Sr$_2$RhZn (R3m, #160) / SevenNet-l3i5 (machine-learned potential) / Voigt–Reuss–Hill shear modulus 6.79 GPa / VRH-averaged elastic modulus E 17.97 GPa / c$_{11}$ 61.07 GPa / c$_{12}$ 38.90 GPa / c$_{13}$ 3.03 GPa / c$_{33}$ 10.10 GPa
CdInAsS (R3m, #160) / PET-MAD-S 1.6 (machine-learned potential) / lowest ω$_{opt}$(Γ) (< 0 if imaginary) 40.46 cm⁻¹
PtTeSe (P$\bar{3}$m1, #164) / r2SCAN+D3(BJ) / incompressibility 53 GPa
ZrNbSe$_2$Te$_2$ (P3m1, #156) / BEEF-vdW / D(E) averaged from about 0.2 eV below to about 0.2 eV above E$_F$ 0.598 states/eV per atom
Cs$_2$BaGe$_2$Te$_4$ (C2/m, #12) / MACE-MPA-0+D3(BJ) (machine-learned potential) / formation energy -0.79 eV atom⁻¹
NbMoS$_4$ (P$\bar{3}$m1, #164) / GFN1-xTB (tight binding) (remark: doubtful: it relaxed to a cell whose proportions differ from the given one's by over 8%) / mean atomic volume 17.0 Å3/atom
CuAuInAlTe$_4$ (I$\bar{4}$, #82), (110) in-plane biaxial strain of -0.8% / PET-OMAD-S (machine-learned potential) / mean atomic volume 29.5 Å3/atom
NbSnS$_3$Se (P3m1, #156) / hybrid DFT (HSE06) / D(E) averaged from about 0.2 eV below to about 0.2 eV above E$_F$ 0.321 states/eV per atom
WMoSSe$_3$ (Pm, #6), +1.6% [010] uniaxial strain / rev-vdW-DF2 (remark: doubtful) / average electron effective mass 0.71 m₀
Sc$_3$Cu$_4$ (I4/mmm, #139) / rev-vdW-DF2 / total magnetic moment per atom 0.12 Bohr magnetons per atom
TaTiCo$_4$Al$_2$ (P4/mmm, #123) / PBEsol+SOC / total magnetic moment per atom 0.36 Bohr magnetons per atom
Si$_2$H$_2$Cl$_4$ (P2$_1$/c, #14) / r2SCAN+rVV10 (remark: doubtful) / average electron effective mass 1.83 m₀